| compound | symmetry | case | method | remark | result |
|---|---|---|---|---|---|
| HZO | #7 | Al-on-Zr substitution neighboring a Ti-on-Hf substitution, ordered phase of the alloy, minimum-energy defect configuration at each q | DD-r²SCAN | its two charges lie on unlike sites or axes; not checked against measurements | trap level Et − Ev (−/2−) 4.29 eV; rate of change with pressure of ET − EV for the (-1/-2) level 25 meV/GPa; d[EC − ε(-1/-2)]/dP -12 meV/GPa |
| one H substituting for O in amorphous SnO2 | - | Sn–H–Sn bridge in charge state -1, bonds of 1.82 and 2.24 Å, min. H···O separation 2.37 Å | r²SCAN | a learned potential made the glass; this method's wavenumbers just missed their lab check | wavenumber of the stiffest harmonic H mode 1531 cm^-1; Bader atomic charge of H -0.50 e |
| adsorbate-free amorphous Al2O3 | - | etch step CF4(g) → CF3 (on 1 Al and 1 O) + F (on 1 Al) (CF4 breaking its C-F bond), cell area 1.11 nm² | HSE06-D3(BJ)//r²SCAN+rVV10 | one patch of a glass that a learned potential made | calculated initial thin-slab band gap including surface states 5.36 eV; E_HOMO (slab, before reaction, vs. vacuum) -8.05 eV; vacuum-aligned LUMO level of the starting slab -2.69 eV; calculated band gap of the thin slab at the transition state, including surface states 3.23 eV; calculated thin-slab band gap including surface states with the products adsorbed 5.51 eV |
| the gas-phase insertion MoHCp(CO)3 + SiF2 → Mo(SiHF2)Cp(CO)3 | - | - | transition-state theory with Eckart tunneling on PBE0-D3(BJ)//ωB97X-D3(BJ) | the same calculation in ωB97M-V missed its lab check on rates; part of the path wasn't followed, so the barrier may be higher; may be far slower at low pressure | log10 of the high-pressure-limit rate constant (cm³ molecule⁻¹ s⁻¹) at 100 °C -26.3; log10 of the high-pressure-limit rate constant (cm³ molecule⁻¹ s⁻¹) at 200 °C -23.8; log10 of the high-pressure-limit rate constant (cm³ molecule⁻¹ s⁻¹) at 300 °C -22.2; log10 of the high-pressure-limit rate constant (cm³ molecule⁻¹ s⁻¹) at 400 °C -21.0 |
| Si (Fd-3m) with Be on 1.56% of the Si sites (7.7×10²⁰ cm⁻³) | - | periodic array of neutral dopants, at the undoped r2SCAN lattice, no spin-orbit coupling | HSE06 on r²SCAN geometries | this method missed its lab check | optical effective mass m*_opt (undoped host, rigid bands, same hole concentration) 0.394 m0; unscreened free-carrier plasma energy from rigid emptying of the undoped host's valence bands to the same hole concentration 2.33 eV |
| gaseous MoCl5 | - | name: molybdenum pentachloride | G0W0@ωB97X-D3(BJ)//ωB97X-D3(BJ) | not checked against measurements | negative of the energy of occupied level 7 relative to vacuum, counted from the highest, degenerate levels grouped 13.2 eV; negative of the energy of occupied level 8 relative to vacuum, counted from the highest, degenerate levels grouped 13.9 eV; negative of the energy of occupied level 9 relative to vacuum, counted from the highest, degenerate levels grouped 14.3 eV; negative of the energy of occupied level 10 relative to vacuum, counted from the highest, degenerate levels grouped 14.5 eV; negative of the energy of occupied level 11 relative to vacuum, counted from the highest, degenerate levels grouped 14.5 eV; negative of the energy of occupied level 12 relative to vacuum, counted from the highest, degenerate levels grouped 15.1 eV |
| shorted ferroelectric capacitor with P4mm PbZr0.5Ti0.5O3(001) meeting the terminal Ni plane of NiAl(001) at both interfaces | - | 17 cation planes thick, ending in PbO, ordered alloy, CsCl-type NiAl strained to fit the film, abrupt single-domain model | r²SCAN+rVV10 | the same calculation in HSE06 missed its lab check | EC − EF at the interface that the polarisation points away from 1.50 eV; electron injection barrier at the electrode to which the polarization points 0.78 eV; hole injection barrier at the electrode from which the polarization points away 1.31 eV; depth of the valence-band maximum below the electrode Fermi level (P toward the interface) 2.04 eV |
| clean monoclinic HfO2(-111) surface | - | surface O atom (bonded to 2 Hf, and to Br of the adsorbate; 0.1 Å above the adsorbate-free surface's top heavy atom) beside reacted Br2 (split into Br (on Hf) and Br (on O)), coverage 0.76 × 10¹⁴ cm⁻² | r²SCAN on r²SCAN+rVV10 geometries | other products may be lower; less sure, as electrons probably drifted into a level that the hole pulls down | net Bader charge of the core-ionized oxygen atom, core-hole charge included -0.65 e |
| reaction H2* + Cl* → HCl* + H* on Al-terminated RuAl(100) precovered with 5.6 Cl per nm² | - | supercell area of 1.07 nm² | harmonic transition-state theory on rev-vdW-DF2 | this method missed its lab check on clean surfaces' barriers; an adsorbed state may be short-lived; the search may have missed a lower arrangement of the layer | log10 of the reverse rate constant in s⁻¹ at 300 °C, per site at unit coverages 7.9 |
| interstitial V in amorphous Si3N4 | - | charge state q = +1, electron chemical potential at midgap, average over the cells' most stable sites | r²SCAN | not checked against measurements; a learned potential made the glass; the guest binds to a flaw of the glass in some cells | incorporation energy with respect to bulk V 0.74 eV; dissolution energy with respect to a free V atom -3.91 eV |
| hafnon (hafnium silicate) | - | Sc-on-Hf substitution, charge 0, spin 1/2, about C1 symmetry, nucleus: Sc with 8 O at 2.08 to 2.71 Å, part of the defect, 2.71 Å from the atom with the most spin | HSE06 | transition-metal guests' couplings missed their lab check; a lower, rearranged state exists | a_iso(⁴⁵Sc) -8.97 MHz; anisotropic hyperfine constant b of ⁴⁵Sc (A∥ = a + 2b) 1.05 MHz |
| gas-phase ion-pair formation e⁻ + Zn(dmp)2 → Zn(dmp)⁻ (rearranged) + dmp⁺ (rearranged) + e⁻ | - | dmp: 3-dimethylaminopropyl | ωB97M-V//ωB97X-D3(BJ) | not checked against measurements | 0 K thermochemical threshold energy 7.78 eV |
| AlSb | F-43m | S on Sb's site at the Sb core of the 30° Shockley partial, Burgers vector 1/6⟨112⟩, line along ⟨110⟩, glide plane (111), core structure: glide set, with its core atoms paired along the line, one defect per 17.5 Å of line | r²SCAN | this method missed its lab check in Si; includes the potential of a charged line, which depends on the cell | dislocation binding energy for a Fermi level 0.14 eV above the valence band maximum, positive if attractive 0.42 eV; dislocation binding energy for a Fermi level 0.78 eV above the valence band maximum, positive if attractive 1.70 eV |
| gas-phase dissociative electron attachment e⁻ + TiH(iPr)3 → TiH(iPr)2 + iPr⁻ | - | - | ωB97M-V//ωB97X-D3(BJ) | not checked against measurements | 0 K thermochemical threshold energy 2.55 eV |
| reaction Ir(EtCp)(chd)* → Ir(cyclo[C(CHCH3)CHCHCHCH])(chd)* + H* on Ir(111) precovered with 5.6 CO per nm² | - | 1.61 nm² cell, chd: 1,3-cyclohexadiene | optB88-vdW//rev-vdW-DF2 | the same calculation in rev-vdW-DF2 missed its lab check on clean surfaces' barriers; any barrier to entering the layer is left out | transition-state energy relative to the gas-phase reactant -0.50 eV |
| MoI4(ads) → MoI3(ads) + I(ads) on Si-terminated Mo3Si(110), CH3-precovered at 7.4 nm⁻² | - | supercell area of 1.35 nm² | RPBE//rev-vdW-DF2 | the layer has a lower arrangement that the search missed; the layer rearranges into a higher form than its reference, and a lower one may exist; only an estimate, as no saddle converged; the reactant is unbound in this method, so this means little | activation energy (Ea) relative to the adsorbed reactant state 1.74 eV |
| Al3 N4 Y1 | #8 | Li-on-Y substitution, alloy with ordered site occupancies | DD-RSH-CAM | - | trap level Et − Ev (2+/+) 0.93 eV; trap depth Ec − Et (2+/+) 3.33 eV |
| O vacancy with added H near the amorphous Hf0.5Zr0.5O2/amorphous SiO2 interface | - | 0.3 Å deep in a-Hf0.5Zr0.5O2, measured from interface 1 | HISS | one site in one model; the passivant doesn't stay bonded at the defect; includes a wider rearrangement of the stack; the same calculation in HSE06 missed its lab check | +3/+1 trap level above the valence band edge of amorphous Hf0.5Zr0.5O2 3.14 eV |
| rhodium aluminide | #221 | Au-on-Al substitution, chemical-potential range limited by precipitation of the pure elements or by vacancies forming spontaneously, without other compounds as competing phases | r²SCAN | not checked against measurements | Au impurity formation energy in the Rh-rich limit, referenced to bulk Au 0.46 eV; Au impurity formation energy in the Al-rich limit, referenced to bulk Au 2.24 eV |
| bixbyite indium oxide | - | Pd-on-In substitution, 6-fold O-coordinated In site, mean distance 2.18 Å, total magnetic moment 0 μB for q = +1 and 1 μB for q = 0 | HSE06 | such barriers missed their lab check, and real ones can be far lower | classical barrier to electron trapping by the defect in charge state +1, from configuration-coordinate curves 0.16 eV |
| clean p(2×2)-reconstructed Si0.5Ge0.5(100) surface with asymmetric dimers | - | Cl atom (in BCl2; bonded to B; one of 2 alike) of reacted BCl3 (split into BCl2 (on Ge) and Cl (on Si)), coverage 0.82 × 10¹⁴ cm⁻² | HSE06 ΔSCF on r²SCAN+rVV10 geometries | its lab check passed, but had no case like this; one random arrangement of the alloy; other products may be lower | Cl 2p3/2 binding energy (referenced to the vacuum level of the adsorbate-free surface, calibrated to one measured line) 205.02 eV |
| the aqueous equilibrium [Fe(H2O)6]²⁺ + Br⁻ ⇌ [FeBr(H2O)5]⁺ + H2O | - | - | PBE0-D3(BJ)/SMD//B3LYP-D4 with no outer waters | the same calculation in ωB97M-V/SMD missed its lab check; the method's mean absolute error on like measurements is 10.0 log units | common logarithm of the equilibrium binding constant at 25 °C 6.7 |
| amorphous indium gallium oxide with an atomic In:Ga ratio of 3:1 | - | In atom (neighbours O at 2.09, 2.09, 2.15, 2.17 and 2.19 Å; H at 1.92 Å; nearest metal In at 3.02 Å; 1.92 Å from the defect) at interstitial H (charge -1; as H on metal; nearest metals In at 1.9 Å, In at 1.9 Å, In at 2.4 Å, In at 3.1 Å and In at 3.2 Å) | r²SCAN | such values missed their lab check, which had only other elements; a learned potential made the glass; usually not the lowest form at this charge | C_Q (e²qQ/h) of ¹¹⁵In -143 MHz; asymmetry parameter η of the electric field gradient tensor 0.52 |
| GaN(0001), with three Cl for every four top Ga atoms | - | reaction Ga* + Cl* + H(Me2amd)(g) → Ga(Me2amd)* + HCl(g) (Me2amd = N,N'-dimethylacetamidinate) at a top Ga atom (originally bonded to 3 N and 2 Cl), 1.05 nm² cell | r²SCAN+rVV10 | not checked against measurements; the polar slab has an unscreened field | reaction energy of the ligand's uptake 0.21 eV |
| amorphous Ga2O3 (a-Ga2O3) | - | Ga atom (bonded to 4 O; 4.00 Å from the defect) at an O vacancy (charge 0; the missing O was bonded to 3 Ga; nearest metals Ga at 1.5 Å, Ga at 1.6 Å, Ga at 2.1 Å, Ga at 3.2 Å and Ga at 3.4 Å) | LAK on r²SCAN geometries | such values missed their lab check; a learned potential made the glass | ⁷¹Ga C_Q -18.7 MHz |
| rutile titanium dioxide | - | Mn-on-Ti substitution, charge +1, spin 2, about C1 symmetry, nucleus: O with 3 Ti at 1.94 to 1.99 Å, 4.13 Å from the atom with the most spin, mean of 4 alike | HSE06 | a lower, rearranged state exists | ¹⁷O A_iso -1.15 MHz; ¹⁷O anisotropic hfi parameter (A∥ − a)/2 -1.10 MHz; e²qQ/h for ¹⁷O 1.77 MHz; ηQ 0.85; Voronoi atomic spin population ρ 0.022 electrons; s-orbital spin population in the atom's PAW sphere 0.001 electrons |
| amorphous In-Ga-Zn oxide (In:Ga:Zn = 5:1:3) | - | O atom (bonded to 1 In, 1 Ga and 1 Zn; 2.64 Å from the defect) at an O vacancy holding one H (charge -1; as H on metal; the missing O was bonded to 4 In; nearest metals In at 1.7 Å, In at 1.8 Å, In at 2.2 Å, In at 2.4 Å and Zn at 3.2 Å) | LAK on r²SCAN geometries | such values missed their lab check; a learned potential made the glass; it may ionize in a larger cell; metals trap two of the electrons, and in HSE06 such forms are almost never as stable as charge +1; the sign means little, as η is near 1 | ¹⁷O C_Q -4.34 MHz |
| diamond(111), with one H on each top C atom, after replacing 4.6 H per nm² by Cl | - | 0.88 nm² supercell | r²SCAN+rVV10 | - | back bonds broken per computational cell 0 |
| 180° domain boundary on (31-40) in wurtzite CuBr | - | IDB* structure, kink-kink separation 3.5 cells, kink-mediated wall motion using the existing kinks | LDA on r²SCAN+rVV10 geometries | not checked against measurements; the cell's two walls may interact; the functionals may have ended in unlike forms of the wall | domain wall energy 7.3 mJ/m² |
| F-43m SiGe containing 3.7×10²⁰ cm⁻³ of Be_Si defects (1.56% of Si sites) | - | ordered alloy, periodic dopants in charge state q = 0, undoped lattice parameters from r2SCAN, w/o SOC | r²SCAN | not checked against measurements | EF depth below EV (undoped host in the RBA, same hole density p) 0.296 eV; density of states at EF with the host bands unperturbed and EF shifted to give the same hole concentration 4e+21 per eV per cm³ |
| adlayer of EtCp on Al-terminated NiAl(100) | - | supercell area of 1.49 nm² | optB88-vdW//rev-vdW-DF2 | not checked against measurements | E_f per adsorbate at 0.7 nm⁻² (average, referenced to CH4(g) and H2(g)) 4.58 eV; E_f per adsorbate at 1.3 nm⁻² (average, referenced to CH4(g) and H2(g)) 4.59 eV; E_f per adsorbate at 2.0 nm⁻² (average, referenced to CH4(g) and H2(g)) 4.62 eV; E_f per adsorbate at 2.7 nm⁻² (average, referenced to CH4(g) and H2(g)) 4.75 eV; E_f per adsorbate at 3.3 nm⁻² (average, referenced to CH4(g) and H2(g)) 5.28 eV; E_f per adsorbate at 4.0 nm⁻² (average, referenced to CH4(g) and H2(g)) 5.64 eV |
| SiH2(NEt2)2 adsorbed on Ge(100)-(2×1), with one H on each dimer atom | - | adsorbed without dissociation, 0.39/nm² | r²SCAN+rVV10 | - | deformation energy of the surface 0.01 eV; deformation energy of the adsorbate 0.02 eV; interaction energy (E_int) of the distorted fragments, adsorbate and surface -0.64 eV; nonlocal dispersion contribution to the adsorption energy -0.50 eV |